First-principles data

Crystal	Symmetry	System	Functional	Remark	Result
NaErSiO₄	#62	-	DFT-HSE06	4f moments left out	magnetic moment 0.00 μB/atom
InBi	P4/nmm	(001) surface	rev-vdW-DF2	-	electron work function 4.49 eV
Cu₃S₂	#155	-	DFT-r2SCAN	-	bulk elastic modulus 88 GPa
SrCaSi	#62	-	the study of doping limits (r2SCAN+rVV10, against HSE06's band edges)	-	p-type doping limit relative to the valence band maximum -0.29 eV; E_C − E_F at the n-type doping limit -0.77 eV